First-principles data

Formula	Case	Functional	Remark	C_Q(⁷¹Ga) [MHz]
a-InGaZnO$_4$ (low density, 5.24 g/cc)	Ga atom (bonded to 5 O at 1.86 to 2.09 Å), defect-free, quenched sample 3	r2SCAN with semicore states	such values missed their lab check; a learned potential made the glass	-11.1
amorphous Ga$_2$O$_3$	Ga atom (bonded to 4 O; 3.67 Å from the defect) at an O vacancy holding one H (charge +1; as H on metal; the missing O was bonded to 4 Ga; nearest metals Ga at 1.8 Å, Ga at 2.1 Å, Ga at 2.2 Å, Ga at 2.3 Å and Ga at 3.4 Å)	LAK on r2SCAN geometries	such values missed their lab check; a learned potential made the glass	16.1